DFT results

gaseous Rh(PF3)2, name: bis(trifluorophosphine)rhodium | binary-encounter-Bethe (BEB) theory on Hartree-Fock orbitals with an ωB97M-V threshold (remark: not checked against measurements; its ionization threshold is unsure; Hartree-Fock's electronic state may differ from DFT's) | peak total electron-impact ionisation cross-section 15.3 Å² | peak position of the electron-impact ionization cross section 104 eV
isolated neutral Ir–Tl diatomic system, lowest electronic state found, classical scattering, repulsive part of the potential, vs. center-of-mass energy | scalar-relativistic PBE0 (remark: not checked against measurements) | transport cross section at 100 eV 5.94 Å² | transport cross section at 300 eV 3.96 Å² | transport cross section at 1000 eV 2.34 Å² | transport cross section at 3000 eV 1.36 Å²
monoclinic (P21/c) Hf0.5Zr0.5O2 with Gd on 6.25% of the cation sites, Ce on 3.12% of the cation sites and compensating vacancies on 1.56% of the O sites, stress-free, one quasi-random Zr15Hf14Gd2CeO63 cell | DFT-LDA (remark: not checked against measurements) | ΔE relative to the polar Pca2_1 phase -19.9 meV per formula unit
tantalum phosphide (TaP) [I41md, #109], freestanding [110]-oriented nanowire, 0.65 nm in diameter,, periodic Ta5P5 cell of 10 atoms, current parallel to the wire, at 300 K | r2SCAN meta-GGA (remark: not checked against measurements; partly reconstructed from the ideal cut) | ballistic conductance Gb with EF shifted by -0.2 eV 3.96 G₀ | ballistic conductance Gb with EF shifted by -0.1 eV 3.94 G₀ | ballistic conductance Gb with EF shifted by +0.1 eV 2.73 G₀ | ballistic conductance Gb with EF shifted by +0.2 eV 2.53 G₀
product-side complex on the gas-phase ligand-exchange pathway from TiCl4 + AlH3 to TiHCl3 + AlH2Cl, singlet state | PW6B95-D3(BJ)//ωB97X-D3(BJ) (remark: not checked against measurements) | enthalpy relative to the separated reactants at 298 K -92.3 kJ/mol
an extra H atom in amorphous Pd78Cu6Si16, mean over cells, most stable site half filled in equilibrium with ideal H2 gas | RPBE on rescaled r²SCAN geometries (remark: the same calculation in r2SCAN missed its lab check on diffusion barriers; leaves out a cell whose lowest site has an imaginary mode; a learned potential made the glass) | log₁₀(p/bar) of the gas at 25 °C 2.5 | log₁₀(p/bar) of the gas at 100 °C 3.3 | log₁₀(p/bar) of the gas at 400 °C 4.7
non-crystalline Al2O3 with 7.2 surface OH groups per square nanometer, tetrakis(dimethylamido)hafnium adsorbed on a full inhibitor layer of ethanol (bound by EtOH + OH* → C2H5O* + H2O; 5.4 per nm²), 1.11 nm² supercell | transition-state theory on optB88-vdW//r²SCAN+rVV10 (remark: not checked against measurements; one patch of a glass that a learned potential made; the slab has a lower form; with estimated vibrations) | Arrhenius desorption activation energy of the intact molecule at 250 °C 0.95 eV | log10(k_des/s⁻¹) for molecular desorption at 150 °C 7.8 | log10(k_des/s⁻¹) for molecular desorption at 250 °C 9.9 | log10(k_des/s⁻¹) for molecular desorption at 350 °C 11.4
clean (10-10) surface of wurtzite ZnO, Cl atom (bonded to 2 Zn of the surface; one of 2 alike) of the adsorbed product of the step HfCl3* → HfCl2* + Cl* (earlier: HfCl4 dissociates at its bond to Cl), adsorbed at an areal density of 0.75/nm² | r²SCAN on r²SCAN+rVV10 geometries (remark: the product may have lower forms) | ground-state q_Bader(Cl) -0.60 e | Bader charge of Cl with the core hole (hole charge included) 0.06 e | Bader electrons gained by the adsorbate upon core-hole creation (overestimates the charge transfer) 0.27 | max–min spread in initial-state Cl 2p3/2 chemical shifts among like atoms 0.20 eV
the gas-phase oxidative addition Ru(PhEt) + H2 → RuH2(PhEt), PhEt: ethylbenzene | ωB97M-V on a saddle from the learned potential OrbMol-v2 (remark: not checked against measurements; DFT didn't confirm this saddle) | transition-state electronic energy relative to the separated reactants (triplet path, step 1 of 2) -8.7 kJ/mol
isolated neutral Rb–Y diatomic system, lowest state found, E(AB) − E(A) − E(B) | scalar-relativistic r²SCAN (remark: not checked against measurements) | interatomic potential at 1.3 Å 66.93 eV | interatomic potential at 1.4 Å 46.94 eV | interatomic potential at 1.5 Å 33.27 eV | interatomic potential at 1.6 Å 23.75 eV | interatomic potential at 1.8 Å 12.14 eV | interatomic potential at 2 Å 6.183 eV
amorphous 1:1:4 indium-gallium-zinc oxide, O atom (bonded to 1 Ga and 2 Zn at 1.81 to 2.02 Å), melt-quench model no. 2, without defects | r²SCAN with semicore states (remark: such values missed their lab check; a learned potential made the glass) | ¹⁷O quadrupolar coupling constant C_Q -4.30 MHz
amorphous Ga-Zn mixed oxide with a molar Ga-to-Zn ratio of 2:1, O atom (bonded to 2 Ga and 1 Zn; 3.22 Å from the defect) at an O vacancy holding one H (charge -1; as H on metal; the missing O was bonded to 2 Ga and 1 Zn; nearest metals Ga at 1.3 Å, Ga at 2.0 Å, Zn at 2.1 Å, Ga at 3.1 Å and Ga at 3.3 Å) | HSE06 on r²SCAN geometries (remark: such values missed their lab check; a learned potential made the glass; metals trap two of the electrons, and in HSE06 such forms are almost never as stable as charge +1; the sign means little, as η is near 1) | ¹⁷O quadrupolar coupling constant C_Q -4.82 MHz
reaction C5H6* → C5H5* + H* on the Mo(321) surface | RPBE//rev-vdW-DF2 (remark: not checked against measurements) | energy of reaction with all species adsorbed separately -1.12 eV
interstitial oxygen in amorphous InGaZnO4, at a site where it rests at charge 0 as a peroxide ion, with O bonded to Ga at 2.04 Å, Zn at 2.16 Å, In at 2.27 Å, and O bonded to Ga at 2.06 Å, Ga at 2.15 Å, In at 2.42 Å | r2SCAN meta-GGA (remark: a learned potential made the glass; not checked against measurements, and a related check on crystals missed; a single hole may be bound too weakly; one site in one model) | effective correlation energy U -0.12 eV
reaction AlH2(Cp)* → AlH2* + (Cp)* on Al/Ir-terminated IrAl(110) | optB88-vdW//rev-vdW-DF2 (remark: the same calculation in rev-vdW-DF2 missed its lab check; the barrier may be far too high, as the path may not begin at the reactant's lowest pose) | transition-state energy referenced to the vapor-phase reactant -2.21 eV
interstitial fluorine impurity just beneath the (111) face of rhodium, F coverage 10.6 atoms/nm² (6 per cell), most weakly bound atom at its most stable site 2.15–4.3 Å below the surface, the rest staying adsorbed | rev-vdW-DF2 (remark: this method missed its lab check on pure metals; metastable, as a structure with a displaced host atom lies lower) | relative energy (on-surface fluorine taken as zero) 4.60 eV
SiBr2N(CH3)2(ads) → SiBrN(CH3)2(ads) + Br(ads) on Si-terminated NbSi2(10-12) | rev-vdW-DF2 (remark: this method missed its lab check) | activation barrier relative to the adsorbed reactant 0.30 eV
Ni(cyclo[C(CHCH3)CHCHCHCH])(EtCp) adsorbed on Ni(111) | RPBE//rev-vdW-DF2 (remark: the same calculation in rev-vdW-DF2 missed its lab check) | formation energy (reference species: Ni(s), CH4(g), H2(g)) 17.44 eV
2H-MoSe2 [P63/mmc], Mg on Mo's site, in the growth that favours it most, with chemical potentials relative to the elements of -2.88 eV for Mg and -2.13 eV for Mo | r²SCAN+rVV10 with HSE06 band edges (remark: the defect may not keep this charge in a larger cell; not checked against measurements) | formation energy at the VBM for charge state +2 4.16 eV | formation energy at the VBM for charge state +1 3.86 eV
an isolated pair of neutral C and Kr atoms, lowest electronic state found, spin-unrestricted | scalar-relativistic r²SCAN | Nα − Nβ at R = 0.9 Å 2 | Nα − Nβ at R = 1 Å 2 | Nα − Nβ at R = 1.1 Å 2 | Nα − Nβ at R = 1.2 Å 2 | Nα − Nβ at R = 1.3 Å 2 | Nα − Nβ at R = 1.4 Å 2
gas-phase dissociative ionization e⁻ + SiCl(OMe)2 → Si(OMe)2 + Cl⁺ + 2 e⁻ | B2GP-PLYP-D3(BJ)//ωB97X-D3(BJ) (remark: not checked against measurements) | thermochemical onset at 0 K 15.61 eV
Cl_O defect in a-In-Ga-Zn-O with a cation ratio of In:Ga:Zn = 4:1:1, charge +1, as a chloride ion, with Cl bonded to In at 2.57 Å, In at 2.64 Å, In at 2.87 Å, In at 2.94 Å | r2SCAN meta-GGA (remark: a learned potential made the glass) | highest harmonic frequency from a partial Hessian of the defect atoms only 284 1/cm | net Bader charge of that chlorine atom -0.67 e
methylated amorphous SiO2 (a model of SiOCH), with 2.8 Si-CH3 and 1.4 OH per nm², (1,3-cyclohexadiene)(p-cymene)ruthenium adsorbed on a full inhibitor layer of bis(dimethylamino)dimethylsilane (bound by SiMe2(NMe2)2 + H* → SiC4H12N* + C2H7N; 0.7 per nm²), 1.45 nm² cell, gas at 10 Pa | transition-state theory on r²SCAN+rVV10 (remark: not checked against measurements; one patch of a glass that a learned potential made; the slab may have a lower form; with estimated vibrations) | log10 θeq of the intact molecule at 250 °C, neglecting reactions -7.9
otherwise bare AlN(10-10), reaction H* + H* → H2(g) (recombinative desorption) at two top atoms that surface each other across a trough (Al-H and N-H), 1.23 nm² surface cell | r²SCAN+rVV10 | E_ZPE(TS) − E_ZPE(initial state) -0.07 eV | change in the reaction energy on including ZPE, with the products fully separated -0.20 eV